We ran r2SCAN+rVV10//rev-vdW-DF2 on the decomposition of RuCl2(CO)3* to RuCl(CO)3* + Cl* over aluminum-terminated RuAl(100) with preadsorbed hydrogen (13.0 atoms/nm²) (slab cell with a surface area of 1.07 nm²) (remark: the same calculation in rev-vdW-DF2 missed its lab check on clean surfaces' barriers; the layer rearranges into a higher form than its reference, and a lower one may exist; any barrier to entering the layer is left out) and found that its apparent activation energy relative to the gas-phase reactant is -4.78 eV.
When P trapped at a vacancy of N in TaN in P-62m (P next to 5 Ta and 2 N) is calculated with r²SCAN (remark: not checked against measurements; the small cell strains the interstitial, raising its energy), the ZPE-uncorrected E<sub>bind</sub>(P_i–vacancy) with attraction taken as positive is 4.17 eV and the E<sub>b</sub> of interstitial P to the vacancy (with ZPE, E<sub>b</sub> > 0 for attraction) is 4.16 eV.
When the germanium-germanium pair (Ge<sub>Si</sub>–Ge<sub>Si</sub>) in 4H-SiC in P6<sub>3</sub>mc, hexagonal (4H polytype, charge 0, on the Si site with 4 C at 1.89 to 1.90 Å, atom: C with 2 Si at 1.86 to 1.87 Å and 2 Ge at 1.94 to 1.95 Å, 1.9 Å from the defect) is calculated with r²SCAN, the ground-state partial charge on carbon from Bader analysis is -2.17 e and the Bader charge difference Δq of C (defective minus pristine crystal) is 0.60 e.
We ran HSE06 on r2SCAN geometries on InP (space group F-43m) doped with 6.1×10²⁰ cm⁻³ B occupying 3.12% of the In sublattice (ordered neutral dopants, r2SCAN+rVV10 lattice parameters of the pristine host, spin-orbit coupling neglected) (remark: not checked against measurements) and found that its impurity scattering potential for electrons (rms matrix element times cell volume) at q = 0.93 Å⁻¹ and 0.90 eV from the conduction band edge is 250 eV Å³.
When Au on Si's site next to interstitial Li in diamond cubic Si in Fd-3m (charge +1, spin 3/2, about C3v symmetry, nucleus: Si with 4 Si at 2.36 Å, 5.96 Å from the atom with the most spin, mean of 6 alike) is calculated with PBEsol on HSE06 geometries (remark: the ground state is unsure), the net spin within the atom's Voronoi cell is 0.033 electrons.
When a shorted capacitor of wurtzite Al0.75Y0.25N (0001) between Hf-ended HfN(111) electrodes (8 cation planes thick, ordered alloy with zigzag chains of the rarer cation, rock-salt HfN strained to fit the film, abrupt single-domain model) is calculated with r2SCAN+rVV10 (remark: the same calculation in HSE06 missed its lab check), the electron barrier Φ<sub>e</sub> at the interface with negative bound polarization charge is 0.62 eV, the conduction-band offset from the electrode Fermi level (P toward the interface) is 1.12 eV, the p-type Schottky barrier with polarisation pointing away from the interface is 2.68 eV and the p-type SBH (polarization into the interface) is 2.18 eV.
We ran PBEsol ΔSCF on r2SCAN+rVV10 geometries on a surface O atom (bonded to H and Si, and to Y of the adsorbate; donating an H bond to O; 0.1 Å below the adsorbate-free surface's top heavy atom) beside the adsorbed product of the step O-H* + YCp3 → O-Y(C5H5)2* + CpH on hydroxylated α-cristobalite SiO<sub>2</sub>(101) (single silanols, 4.9 OH/nm²) (adsorbate coverage of 0.61 per nm²) (remark: its lab check passed, but had no case like this; the product may have lower forms) and found that its BE(O 1s) relative to E<sub>vac</sub> of the surface prior to adsorption (single-line experimental calibration) is 538.94 eV and its O 1s BE shift from the substrate signal is 0.99 eV.
When Sb on Ge's site next to interstitial H in diamond-cubic Ge in Fd-3m (in its lowest form at each charge) is calculated with DD-r2SCAN, the relaxation volume in charge state 0 is 15.7 Å³, the slope of the defect formation energy versus biaxial strain in the (001) plane (tensile positive) for charge state 0 is -94 meV/%, the lowest slope of formation energy vs. tensile strain among defect orientations, uniaxial stress along [110], charge 0 is -57 meV/% and the maximum ∂E<sub>form</sub>/∂ε over orientations, uniaxial tension along [110] with lateral relaxation, charge state 0 is -35 meV/%.
When the reaction SiH2Cl2* → SiHCl2* + H* on Ru/Si-terminated CsCl-type RuSi(110) precovered with 16.5 Ru per nm² (0.97 nm² cell) is calculated with r2SCAN+rVV10//rev-vdW-DF2 (remark: the same calculation in rev-vdW-DF2 missed its lab check on clean surfaces' barriers; the surface itself rearranges; the program warned about an electronic state; an adsorbed state may be short-lived; no saddle was found on the path; further bonds break past the saddle), the E<sub>max</sub>(proposed path) − E(separately adsorbed products) is 2.66 eV.
We ran HSE on the lanthanum-tungsten pair (La<sub>Hf</sub>–W<sub>Hf</sub>) in ordered Hf<sub>0.5</sub>Zr<sub>0.5</sub>O<sub>2</sub> in Pc, monoclinic (ordered alloy, lowest-energy configuration for each charge state) (remark: not checked against measurements) and found that its lowest principal value of the elastic dipole tensor for q = +1, E<sub>F</sub> = E<sub>VBM</sub> (positive = expansive) is 8.1 eV, its intermediate principal value of the force dipole tensor (elastic dipole, positive for dilation of the crystal) in the +1 charge state, E<sub>F</sub> at the valence band top is 15.5 eV and its maximum principal elastic dipole, charge +1, E<sub>F</sub> − E<sub>VBM</sub> = 0 (positive for expansion) is 16.0 eV.
We ran PBEsol on HSE06 geometries on a selenium atom occupying an oxygen lattice site in monoclinic ZrO<sub>2</sub> in P2<sub>1</sub>/c, monoclinic (charge -1, spin 1/2, on the O site with 3 Zr at a mean 2.09 Å, about C1 symmetry, nucleus: Zr with 7 O at 2.06 to 2.31 Å, 5.59 Å from the atom with the most spin) (remark: not checked against measurements) and found that its C<sub>Q</sub>(⁹¹Zr) is -25.2 MHz.
When gaseous Si(nBu)Cl2 (name: butyldichlorosilicon) is calculated with G0W0@ωB97X-D3(BJ)//ωB97X-D3(BJ) (remark: not checked against measurements), the electron binding energy of occupied level 7, numbered downward from the highest with degenerate levels taken together is 12.6 eV, the electron binding energy of occupied level 8, numbered downward from the highest with degenerate levels taken together is 12.9 eV, the electron binding energy of occupied level 9, numbered downward from the highest with degenerate levels taken together is 13.1 eV, the electron binding energy of occupied level 10, numbered downward from the highest with degenerate levels taken together is 13.5 eV, the electron binding energy of occupied level 11, numbered downward from the highest with degenerate levels taken together is 14.0 eV and the electron binding energy of occupied level 12, numbered downward from the highest with degenerate levels taken together is 14.6 eV.
When Be on B's site next to interstitial H in h-BN in P63/mmc (at the measured lattice, charge 0, atom: N with 2 B at 1.40 to 1.41 Å and 1 Be at 1.54 Å, 1.5 Å from the defect) is calculated with r²SCAN, the ground-state partial charge on nitrogen from Bader analysis is -2.26 e and the Bader charge difference Δq of N (defective minus pristine crystal) is -0.04 e.
We ran r²SCAN on Ti-site Bi at the energy barrier top for 1/3[-12-10] shear on (10-10) in Ti in P6<sub>3</sub>/mmc, hexagonal (remark: this method probably overstates the magnetism) and found that its distance between bismuth and its closest atom, for Bi on the site nearest the fault plane is 2.849 Å and its nearest-neighbor distance of Bi far from the fault is 2.93 Å.
When an O atom (bonded to 1 In and 2 Ga; to 2 In and 2 Ga without the defect; 2.45 Å from the defect) at an O vacancy holding two H (charge +2; as one H on metal and a hydroxyl; the missing O was bonded to 3 In and 1 Ga; nearest metals In at 2.1 Å, In at 2.2 Å, Ga at 2.4 Å, In at 2.4 Å and Ga at 3.7 Å) in a-InGaZnO (In:Ga:Zn = 3:2:1) is calculated with HSE06 on r2SCAN geometries (remark: such values missed their lab check; a learned potential made the glass; the sign means little, as η is near 1), the nuclear quadrupole coupling constant C_Q of ¹⁷O is -3.60 MHz.
When the short-circuited Rh(110)/Pca2_1-Hf<sub>0.5</sub>Zr<sub>0.5</sub>O<sub>2</sub>(001)/Rh(110) heterostructure (monodomain ordered-alloy ferroelectric 8 cation layers thick, fcc Rh constrained to its in-plane lattice, abrupt interfaces, polarization with respect to Fm-3m fluorite) is calculated with PBEsol on r2SCAN+rVV10 geometries (remark: not checked against measurements), the electric field across the film thickness (negative when opposing the polarisation) is 2.2 MV/cm.
When F on S's site next to N on S's site in 2H-MoS2 in P63/mmc (2H polytype, at the measured lattice, charge -1, Cs symmetry) is calculated with GGA-PBEsol, the average distance between the defect N atom and 3 neighboring Mo atoms is 1.970 Å and the average distance between the defect F atom and 2 neighboring Mo atoms is 2.183 Å.
We ran RPBE//rev-vdW-DF2 on the elementary step Si<sub>2</sub>H<sub>6</sub>(ads) + Cl(ads) → SiH<sub>3</sub>SiH<sub>2</sub>(ads) + HCl(ads) on Si-terminated CoSi<sub>2</sub>(111) at a precoverage of 9.0 Cl nm⁻² (surface cell area 1.12 nm²) (remark: not checked against measurements; the surface itself rearranges; the layer rearranges into a higher form than its reference, and a lower one may exist; an adsorbed state may be short-lived; may include a further rebuilding of the surface) and found that its ΔE of reaction with adsorbates at infinite separation is 1.69 eV.
We ran transition-state theory on r2SCAN+rVV10 with PBEsol's prefactor on a single Ti adatom on Ir(110) (remark: this method missed its lab check on barriers; the program warned about an electronic state; the slab's magnetism may be an artefact; the prefactor is assumed, and may be tenfold off) and found that its single-path rate of place exchange between adatom and surface atom at 25 °C is 0.013 s⁻¹, its single-path rate of place exchange between adatom and surface atom at 100 °C is 9.2 s⁻¹, its single-path rate of place exchange between adatom and surface atom at 250 °C is 17000 s⁻¹ and its single-path rate of place exchange between adatom and surface atom at 400 °C is 1.1e+06 s⁻¹.
When OH adsorbed on Al/Rh-terminated RhAl(110) precovered with 8.9 O per nm² (1.01 nm² cell) is calculated with r2SCAN+rVV10//rev-vdW-DF2 (remark: the same calculation in rev-vdW-DF2 missed its lab check on clean surfaces; the surface itself rearranges; may include a further rebuilding of the surface), the E<sub>f</sub> (vs. H<sub>2</sub>O(g), H<sub>2</sub>(g)) is -1.28 eV and the ΔΔE_ads vs. clean surface (positive = weaker binding) is -0.52 eV.
We ran PBEsol on HSE06 geometries on the boron-fluorine pair (B<sub>Ga</sub>–F<sub>i</sub>) in wurtzite GaN in P6<sub>3</sub>mc, hexagonal (charge 0, spin 1/2, about Cs symmetry, nucleus: N with 3 Ga at 1.90 to 1.92 Å and 1 F at 2.00 Å, with the most spin) and found that its isotropic part of the nitrogen-14 hyperfine tensor is 28.0 MHz, its nitrogen-14 anisotropic hyperfine parameter (A∥ − a)/2 is 36.9 MHz, its ¹⁴N nuclear quadrupole coupling constant is 3.48 MHz and its net spin within the atom's Voronoi cell is 0.752 electrons.
We ran r2SCAN molecular dynamics on the recoil ejection of HfS from the surface of rearranged form of bare monoclinic HfO2(001), then modified (O replaced by S: 11.4 per nm²) (kick along the outward normal to the group HfS as a whole with ligands that it shared with its neighbours, which has 2 Hf-O, 4 Hf-S and 2 S-Hf bonds to the surface and whose Hf lies 1.36 Å below the highest atom, 1.06 nm² cell at 0 K, one trajectory after a recoil of 19.54 eV) and found that its potential energy gained by the system at time 106.32 fs is 9.94 eV, its potential energy gained by the system at time 127.17 fs is 10.93 eV, its potential energy gained by the system at time 151.03 fs is 11.54 eV, its potential energy gained by the system at time 178.03 fs is 12.36 eV, its potential energy gained by the system at time 211.03 fs is 13.57 eV and its potential energy gained by the system at time 253.03 fs is 13.43 eV.
We ran HSE06 on r2SCAN geometries on a Zn atom (bonded to 4 O; 2.36 Å from the defect) at interstitial H (charge -1; as a hydroxyl; nearest metals Zn at 2.2 Å, Zn at 2.4 Å, Zn at 2.5 Å, Zn at 2.5 Å and Zn at 2.6 Å) in amorphous indium zinc oxide with an atomic In:Zn ratio of 1:3 (remark: such values missed their lab check; a learned potential made the glass; it may ionize in a larger cell; metals trap two of the electrons, and in HSE06 such forms are almost never as stable as charge +1) and found that its ⁶⁷Zn quadrupolar coupling constant C_Q is 19.4 MHz.
We ran PBEsol on r2SCAN geometries on amorphous BN (sp²-bonded) containing one interstitial Ge atom (total charge +1, E<sub>F</sub> halfway between the band edges, sample mean over cells with the metal at each cell's lowest-energy site) (remark: not checked against measurements; the glass is a bond-switching model; the guest binds to a flaw of the glass in some cells; the glass settled further in some cells) and found that its dissolution energy relative to bulk Ge is 0.51 eV and its solution energy relative to an isolated Ge atom is -3.64 eV.